[DFT (r2SCAN)] BCNa in P6_3/mmc, hexagonal, strontium substitutional on sodium (SrNa), x_Sr = 7.14%: a-axis length = 2.822 angstrom, lattice parameter c = 8.398 angstrom, average of the 18 shortest interatomic distances from the doping site = 2.761 angstrom, volume change per atom = 2.096 %
[DFT (r2SCAN)] AlIrMgRh in F-43m, cubic: a-axis length = 6.051 angstrom, mass density = 10.38 g/cm³, average nearest-neighbor distance = 2.620 angstrom, avg. distance from Mg to its 8 NNs = 2.620 angstrom